First-principles data

As-doped 4H-SiC (P6₃mc, 1.0×10²¹ cm⁻³, 2.08% of Si sites substituted), ordered neutral k-site dopants, 4 C neighbors, undoped-host lattice (r2SCAN), site sym. 3m, w/o SOC; LAK on r²SCAN geometries (remark: not checked against measurements; another form is close in energy, and other methods may prefer it); Fermi level above the conduction band edge (undoped host with as many electrons in rigid bands) 0.324 eV; density of states at the Fermi level (undoped host with as many electrons in rigid bands) 6.7e+21 per eV per cm³